Calculations on the decomposition of surface-bound CCHCHC(C)O to surface-bound CCHCHCC and oxygen adatom on Ir(211) with RPBE//rev-vdW-DF2 (remark: not checked against measurements) yield a reaction energy (each species adsorbed separately) of -0.44 eV.
Calculations on the gas-phase reaction Pd(iPr-fmd)2 → Pd(iPr-fmd) + iPr-fmd (iPr-fmd: N,N'-diisopropylformamidinato) with ωB97M-V//PBE0-D3(BJ) (remark: not checked against measurements) yield a bond dissociation enthalpy at 298 K of 316.9 kJ/mol, a Gibbs energy of reaction at 298 K and 1 bar of 245 kJ/mol, a Gibbs energy of reaction at 500 K and 1 bar of 195 kJ/mol and a Gibbs energy of reaction at 700 K and 1 bar of 147 kJ/mol.
Calculations on an O vacancy near the interface in HfO2/SiO2/Si(001) (0.5 Å into the amorphous SiO2 from interface 2, the first interface of SiO2 with HfO2, at a site bonded to 2 Hf + 1 Si) with TASK (remark: one site in one model; a metastable level in HSE06; a nearby site is lower; a lower state of another sort isn't counted; the same calculation in HSE06 missed its lab check) yield a transition level above valence band of Si (+1/0) of 0.04 eV.
With PBE0-D3(BJ)/SMD//B3LYP-D4, we obtain for the Hf-O bond-breaking step in the wet etch of HfF3-OSi(OH)3 (cluster model of Hf silicate) by aqueous H2O2 (O-O bond retained) (with 3 extra explicit water molecules and 1 M etchant, route where the new group first attaches to the metal) (remark: this method missed its lab check; the metal has fewer neighbors than in many solids, so may react far more easily than its film; the metal may hold too few waters; ωB97M-V's barriers on metals are below measured ones; forms with a further bridge, which can be much lower, were left out) a Gibbs energy barrier at 25 °C (largest rise from the reactants or any minimum reached first) of 58.0 kJ/mol and a log10 of the Eyring rate per bond in s⁻¹ (25 °C, 1 mol/L of etchant) of 2.6.
With HSE06 on r2SCAN geometries, we obtain for an O atom (bonded to 2 In, 1 Ga and 1 Zn; 3.21 Å from the defect) at interstitial H (charge -1; as H on metal; nearest metals Zn at 1.8 Å, In at 1.8 Å, Ga at 2.5 Å, Ga at 3.1 Å and In at 3.2 Å) in amorphous oxide with a metal composition of In:Ga:Zn = 2:2:1 (remark: such values missed their lab check; a learned potential made the glass; usually not the lowest form at this charge; the sign means little, as η is near 1) a quadrupole coupling C_Q of ¹⁷O of 2.03 MHz.
Calculations on the reaction OctPO3H2 → C8H18O3P* + H* (by O-H scission; OctPO3H2 = octylphosphonic acid) on OH-terminated amorphous Al2O3 (7.2 OH nm⁻²) (in-plane cell area 2.22 nm², pressure of the gas 10 Pa) with transition-state theory on ωB97M-V//r2SCAN+rVV10 (remark: r2SCAN+rVV10 missed its lab check on sticking probabilities; includes a surface proton's move; one patch of a glass that a learned potential made; other bonds change too; the slab has a lower form) yield a Arrhenius activation energy of the reaction from the adsorbed state (250 °C) of 0.63 eV, a log10 of the rate constant of the reaction from the adsorbed state in s⁻¹ (250 °C) of 6.9 and a log10 of the forward rate per site in s⁻¹, ignoring the reverse reaction (250 °C) of 4.2.
Calculations on Sc-doped layered hexagonal GaN (8.33% of cation sites, layers held flat) (film constrained in plane to the (0001) net of the wurtzite phase, equibiaxial strain +1%, alloy modeled by one Ga44Sc4N48 SQS) with HSE06 on r2SCAN+rVV10 geometries (remark: not checked against measurements) yield a highest filled level relative to the wurtzite film's (aligned at the anions) of 0.47 eV and a lowest empty level relative to the wurtzite film's (aligned at the anions) of 0.29 eV.
With rev-vdW-DF2, we obtain for the dissociation of adsorbed Al(CH3)Br into adsorbed AlBr and CH3 on the Al-terminated Al3Ti(110) surface (remark: this method missed its lab check; the top lies below the separated reactants or products) an activation barrier from the adsorbed reactant of 0.45 eV.
Calculations on CCHCHCCHCC(a) → CCHCHC(a) + CHCC(a) on the molybdenum (110) surface with harmonic transition-state theory on RPBE//rev-vdW-DF2 yield a log10 of the forward rate constant in s⁻¹ (200 °C) of 2.1, a log10 of the forward rate constant in s⁻¹ (300 °C) of 4.1, a log10 of the forward rate constant in s⁻¹ (400 °C) of 5.5 and a log10 of the backward rate constant in s⁻¹ (300 °C, per site at unit coverages) of 1.7.
With PBEsol on r2SCAN geometries, we obtain for the cobalt interstitial (Co(i)) in V2AlC (#194) (remark: not checked against measurements) a solution energy (against bulk Co) of 2.09 eV.
With r2SCAN+rVV10, we obtain for O3 adsorbed on amorphous SiO2 with 2.1 OSiMe3 and 2.1 OH per nm² (adsorbed without dissociation, 0.69/nm²) (remark: one small patch, and a learned potential made the glass; the surface is metastable, as it has a lower form; at best metastable, as a reacted form is lower in r2SCAN+rVV10) a deformation energy of the surface of 0.04 eV, a deformation energy of the adsorbate of 0.00 eV, an interaction energy of the deformed adsorbate and surface of -0.37 eV, a nonlocal dispersion term of the adsorption energy of -0.21 eV, a zero-point energy change on adsorption of 0.03 eV and a highest harmonic wavenumber of the adsorbate of 1230 cm-1.
Calculations on polar orthorhombic (Pca21) Hf0.5Zr0.5O2 with Sc on 6.25% of the cation sites and Ta on 6.25% of the cation sites (stress-free, one quasi-random Hf14Zr14Sc2Ta2O64 cell, single domain, axis 1 the long one and 3 along the polarization as counted from fluorite) with PBEsol (remark: not checked against measurements) yield an elastic constant C11 of 371 GPa, an elastic constant C22 of 384 GPa, an elastic constant C33 of 373 GPa, an elastic constant C23 of 127 GPa, an elastic constant C13 of 111 GPa and an elastic constant C12 of 145 GPa.
With PBE0-D3(BJ)/SMD//B3LYP-D4 with no outer waters, we obtain for the reaction [Sn(OH)4(H2O)2] + C5H8O2 ⇌ [Sn(C5H7O2)(OH)3(H2O)] + 2 H2O in aqueous solution (ligand, in any protonation state: acetylacetonate) (remark: not checked against measurements, and ωB97M-V/SMD's mean absolute error on binding constants is 8.1 log units) a log10 of the equilibrium constant at 25 °C of 6.7.
Calculations on the oxygen interstitial (O(i)) in cubic InP (#216) (lowest-energy structure on the migration pathway) with HSE06 (remark: the same calculation in r2SCAN missed its lab check) yield a lowest principal value of the elastic dipole (positive if it expands the crystal) (charge 0) of 3.0 eV, a middle principal value of the elastic dipole (positive if it expands the crystal) (charge 0) of 3.2 eV and a highest principal value of the elastic dipole (positive if it expands the crystal) (charge 0) of 12.2 eV.
With DD-RSH-CAM, we obtain for the copper interstitial (Cu(i)) in 2H-MoS2 (#194) (remark: a lower state may be missing; less sure for a partly filled d or f shell; this method missed its lab check) a transition level above valence band (+1/0) of 1.22 eV and a transition level below conduction band (+1/0) of 0.25 eV.
Calculations on the gas-phase dissociative ionization e⁻ + SiMe3(NHMe) → SiMe2(NHMe) + CH3⁺ + 2 e⁻ with B2GP-PLYP-D3(BJ)//ωB97X-D3(BJ) (remark: not checked against measurements) yield a thermochemical threshold energy at 0 K of 13.56 eV.
With DD-r2SCAN, we obtain for F on C's site in 4H-SiC (P63mc) (in its lowest form at each charge) (remark: not checked against measurements) a relaxation volume (charge +1, Fermi level at the valence band top) of 4.4 Å³, a relaxation volume (charge +1, Fermi level at the conduction band bottom) of 4.9 Å³, a slope of the formation energy with tensile biaxial strain in the (001) plane (charge +1, Fermi level at the valence band top) of -101 meV/%, a slope of the formation energy with tensile strain under uniaxial stress along [100] (charge +1, Fermi level at the valence band top, minimum over orientations) of -103 meV/% and a slope of the formation energy with tensile strain under uniaxial stress along [100] (charge +1, Fermi level at the valence band top, maximum over orientations) of 84 meV/%.
With transition-state theory on rev-vdW-DF2//r2SCAN+rVV10, we obtain for the reaction Hf(NMe2)4 → C8H23HfN4* + H* (by C-H scission; Hf(NMe2)4 = tetrakis(dimethylamido)hafnium) at a full inhibitor layer of CF3COOH (bound by CF3COOH → C2OF3* + O* + ½ H2; 3.4 per nm²) on clean (110) surface of tungsten (in-plane cell area 1.48 nm², pressure of the gas 10 Pa) (remark: not checked against measurements; from a constrained structure, not a true saddle; with estimated vibrations) a log10 of the reaction probability per collision (250 °C) of 0.0.
Calculations on In on Si's site next to a vacancy of Si in diamond cubic Si (Fd-3m) (charge 0, spin 1/2, about C2h symmetry, nucleus: In with 6 Si at 2.85 to 2.87 Å, part of the defect, 2.85 Å from the atom with the most spin) with HSE06 (remark: sensitive to the k-mesh; the isotropic part lacks core polarization) yield a principal ¹¹⁵In hyperfine value (smallest in size) of -371 MHz, a principal ¹¹⁵In hyperfine value (middle in size) of -379 MHz and a principal ¹¹⁵In hyperfine value (largest in size) of -388 MHz.
Calculations on one NH3 molecule in OSG (SiCOH) with one methyl group per Si atom (modeled as Si22C22O33H66) with r2SCAN+rVV10 (remark: not checked against measurements; the glass is a bond-switching model) yield a solution energy at the lowest site (from the free gas, negative if bound, median over 5 cells) of -0.43 eV and a solution energy at the lowest site with zero-point energy (from the free gas, negative if bound, median over 5 cells) of -0.36 eV.
With ωB97M-V//ωB97X-D3(BJ), we obtain for the gas-phase dissociation Sn(OH)(acac)⁺ → Sn(OH)⁺ + acac (acac: acetylacetonato) (remark: not checked against measurements) a dissociation energy at 0 K of 2.48 eV.
Calculations on the gas-phase dissociative ionization e⁻ + GaHMe → GaH + CH3⁺ + 2 e⁻ with PBE0-D3(BJ)//ωB97X-D3(BJ) (remark: not checked against measurements) yield a thermochemical threshold energy at 0 K of 11.51 eV.
With ωB97M-V without VV10//ωB97X-D3(BJ), we obtain for gaseous Sn(NMe2)2 (name: bis(dimethylamido)tin) a dipole moment of 0.20 D.
Calculations on titanium-site manganese (Mn(Ti)) in anatase (TiO2) with HSE06 (remark: less sure for a partly filled d or f shell; a charge may not be stable; the host's gap is unsure; this method missed its lab check) yield a transition level above valence band (+3/+2) of 0.42 eV, a transition level below conduction band (+3/+2) of 3.26 eV, a transition level above valence band (+2/+1) of 0.48 eV and a transition level below conduction band (+2/+1) of 3.20 eV.
With HSE06, we obtain for Se replacing one S atom in an isolated Janus MoSSe monolayer of 2H type a most stable charge with Fermi level in mid gap of 0.00 e and an only stable charge of 0.00 e.
With PBE0-D3(BJ), we obtain for the gas-phase reaction YCp2F → YCp2 + F (remark: not checked against measurements) a bond dissociation enthalpy at 298 K of 645.5 kJ/mol and a reaction entropy at 298 K and 1 bar of 126 J/(mol K).
Calculations on HfCl4 adsorbed on bare a-HfO2 (lateral cell area: 1.19 nm²) with transition-state theory on HSE06-D3(BJ)//r2SCAN+rVV10 (remark: not checked against measurements; one patch of a glass that a learned potential made; the adsorbed molecule has a nearly broken bond) yield a Arrhenius activation energy of molecular desorption (250 °C) of 3.87 eV, a log10 of the rate constant of molecular desorption in s⁻¹ (150 °C) of -29.0, a log10 of the rate constant of molecular desorption in s⁻¹ (250 °C) of -20.1, a log10 of the rate constant of molecular desorption in s⁻¹ (350 °C) of -14.1 and a log10 of the rate constant of molecular desorption in s⁻¹ (450 °C) of -9.8.
With PBE0-D3(BJ), we obtain for gaseous [InH2(OH)]2 a In-H distance (centre to ligand) of 1.713 Å, a In-O distance (centre to ligand) of 2.164 Å, an intrinsic atomic orbital charge on the central In of 0.82 e, a Bader charge on the central In of 1.39 e and a distance between the two central atoms of 3.341 Å.
With LAK on r2SCAN geometries, we obtain for an O atom (bonded to 1 In and 3 Zn; 2.71 Å from the defect) at interstitial H (charge +1; as a hydroxyl; nearest metals Zn at 2.5 Å, In at 2.7 Å, Zn at 2.7 Å, In at 2.8 Å and Zn at 2.8 Å) in amorphous oxide with a metal composition of In:Ga:Zn = 3:1:1 (remark: such values missed their lab check; a learned potential made the glass) a quadrupole coupling C_Q of ¹⁷O of 1.97 MHz.
Calculations on the reaction cyclo[C(CH2CH3)CH2CHCHCHCH]* → PhEt* + H* on Ru(0001) (PhEt: ethylbenzene) with harmonic transition-state theory on rev-vdW-DF2 (remark: this method missed its lab check on barriers) yield a log10 of the forward rate constant in s⁻¹ (200 °C) of 9.7, a log10 of the forward rate constant in s⁻¹ (300 °C) of 10.5, a log10 of the forward rate constant in s⁻¹ (400 °C) of 11.0 and a log10 of the backward rate constant in s⁻¹ (300 °C, per site at unit coverages) of 3.0.
Calculations on the potassium–zirconium neutral-atom pair in isolation (lowest state found, impact parameter b = 0, vs. E_cm) with scalar-relativistic ωB97M-V (remark: not checked against measurements) yield a distance of closest approach (at 1 eV) of 2.292 Å, a distance of closest approach (at 3 eV) of 2.010 Å, a distance of closest approach (at 10 eV) of 1.694 Å, a distance of closest approach (at 30 eV) of 1.398 Å, a distance of closest approach (at 100 eV) of 1.074 Å and a distance of closest approach (at 300 eV) of 0.814 Å.
With transition-state theory on r2SCAN+rVV10 (no better than guessing on published processes), we obtain for the initial uptake of tricarbonyl(trimethylenemethane)ruthenium after the inhibitor benzenethiol (100 Pa; a layer with a one-molecule gap in each cell wherever it stays) on bare TiN(100) compared with a-Si3N4 terminated by 4.3 NH2 and 4.3 NH groups per nm² (under 10 Pa of precursor) (remark: this method missed its lab check on sticking probabilities; first steps on ideal surfaces, not a film's selectivity; one patch of a glass that a learned potential made; the limits are for a further step that takes 1 s or no time; the slab has a lower form; this approach missed its lab check on selectivity; uptake on TiN(100) is rough) a lower limit of log10 of the uptake rate on TiN(100) over that on Si3N4 (150 °C) of -2.6, a lower limit of log10 of the uptake rate on TiN(100) over that on Si3N4 (250 °C) of -2.5, a lower limit of log10 of the uptake rate on TiN(100) over that on Si3N4 (350 °C) of -2.9, a upper limit of log10 of the uptake rate on TiN(100) over that on Si3N4 (150 °C) of 1.4, a upper limit of log10 of the uptake rate on TiN(100) over that on Si3N4 (250 °C) of 2.6 and a upper limit of log10 of the uptake rate on TiN(100) over that on Si3N4 (350 °C) of 1.3.